Crystal & Symmetry & Theory & λ & Electron MFP at 300 K [nm] \\
\hline
TaV$_{2}$C$_{2}$ & C2/c & DFT (r2SCAN) & 0.387 & 5.138 \\